Computed values

Compound; Symmetry; Theory; Cell volume per atom [Å³/atom]
Cd2Cu3Ga; P63/mmc, #194; SevenNet-l3i5 (machine-learned potential); 15.4
ordered CdI1.5Br0.5; Pm, #6; r2SCAN+D3(BJ); 34.6
RuCoNiCu2Al5; Amm2, #38; SevenNet-l3i5 (machine-learned potential); 12.7
RbBeF3; P212121; SevenNet-0 (machine-learned potential); 17.3
HfNb2C3; P-3m1; r2SCAN+SOC; 11.6
CsRb3Li4Si2O8; P1, #1; r2SCAN; 14.6
CuGaGe; F-43m, #216; r2SCAN; 16.3
In2HfO5; Cmcm; HSE06; 14.2